First-principles data

trigonal Nb3W2Mo4 (P-3m1) / r2SCAN / imaginary part of the interband dielectric function at 0.5 eV 87 / imaginary part of the interband dielectric function at 0.75 eV 46 / imaginary part of the interband dielectric function at 1 eV 38 / imaginary part of the interband dielectric function at 1.25 eV 35 / imaginary part of the interband dielectric function at 1.5 eV 33 / imaginary part of the interband dielectric function at 2 eV 26